HSE06 predicts that trigonal Mg3Mn3Se2Te4 in P3m1, trigonal has a largest local magnetic moment (spin contribution) of 4.525 Bohr magnetons.

r2SCAN+rVV10 predicts that hexagonal CaPt3Si2 in P6/mmm, hexagonal (using the CaNi3Si2 cell parameters) has a density of states within about 0.2 eV of the Fermi energy of 0.309 states/eV per atom.

MACE-MPA-0+D3(BJ) (machine-learned potential) gives monoclinic WAlO4 in C2/m, monoclinic (ε_biax = -1.2% in the (001) plane) (remark: doubtful) a strain energy Es of 2.291 meV atom⁻¹ and an average of the two in-plane principal stresses (tension taken as positive) of -2.924 GPa.

PBEsol gives BaSrCl4 in P4/mmm (+1.6% biaxial strain in the (110) plane) a calculated band-gap energy of 4.90 eV.

r²SCAN predicts that triclinic TiNiAl4 in P-1, triclinic has a cell volume per atom of 15.1 Å³/atom.

SG4 predicts that rhombohedral MgZn3SeTe3 in R3m, rhombohedral (using the MgCd3SeTe3 cell parameters) has a me* of 0.07 m₀.

r²SCAN gives monoclinic ZrTa3Pt2Ge4 in Cm, monoclinic a density of states within about 0.2 eV of the Fermi energy of 0.348 states/eV per atom.

r2SCAN+rVV10 predicts that monoclinic PtS2O8 in C2/m, monoclinic has a photon energy at which the absorption coefficient reaches 10 μm⁻¹ of 2.798 eV, a R at 589 nm of 15.45 %, a n at 589 nm of 2.295, an extinction coefficient at 589 nm of 0.000, a n at 193 nm of 1.546 and an extinction coefficient at 193 nm of 0.150.